{"compound": "Cu", "space_group": "Fm-3m", "system": "cleavage through a sheet of Al on Cu sites in the (111) plane, 9.04 Al per nm² or 1 per 2 primitive cells of the plane, neutral cell, cut between atomic planes 2.06 Å apart", "method": "r²SCAN", "remark": "not checked against measurements", "change in work of separation per Al solute atom vs. the undoped crystal, without surface relaxation [eV]": -0.27, "critical cleavage stress σ_c for rigid separation [GPa]": 20.7, "relative change in maximum cleavage stress compared with the pristine crystal [%]": -7.0}